Within DFT-r2SCAN, an In atom (bonded to 6 O; 3.66 Å from the defect) at an O vacancy holding one H (charge +1; as H on metal; the missing O was bonded to 1 In, 2 Ga and 1 Zn; nearest metals Ga at 1.8 Å, Zn at 2.1 Å, In at 2.3 Å, Ga at 2.3 Å and Ga at 3.4 Å) in glassy InGaZnO4 (remark: not checked against measurements; a learned potential made the glass; without the cell's charged background, about 0.2 eV higher per unit of positive charge; with the core hole its sign may differ) is found to have an initial-state In 1s core-level binding energy shift relative to the In average in the defect-free film of -0.14 eV and an In 1s binding energy shift without final-state effects, relative to the same atom in the absence of the defect of -0.03 eV.